Crystal & System & Functional & Remark & Quadrupole interaction constant C_Q of the ⁷¹Ga nucleus [MHz] \\
\hline
amorphous InGaZnO$_4$ with a low mass density of 4.75 g cm⁻³ & Ga atom (bonded to 4 O at 1.81 to 1.88 Å), defect-free quenched configuration #2 & r2SCAN with semicore states & such values missed their lab check; a learned potential made the glass & -19.2 \\